DFT results

crystal  case  functional  result
zinc-blende-type GaN alloyed with Lu at a cation fraction of 4.17%  stress-free, one quasi-random Ga46Lu2N48 cell  r2SCAN+rVV10  volume per cation 23.00 Å³
La-doped wurtzite Al0.67Sc0.33N with La on 8.33% of cation sites  (0001) film at -3% biaxial strain, one quasi-random Al28Sc16La4N48 cell, lowest unconstrained path found for polarization reversal in 48 formula units  r2SCAN+rVV10  transition-state cell volume normalized per cation site 24.29 Å³; c/a ratio in the transition-state geometry 1.666; calculated electronic band gap (at the transition state) 2.75 eV